DFT results

tetragonal Si2W (I4/mmm, tetragonal), Au diffusion via vacancies, substituting for Si, as a complex with a vacant Si site; DFT (r2SCAN) (remark: not checked against measurements; may not be converged with the cell's size); vacancy–solute binding energy, positive for attraction -0.26 eV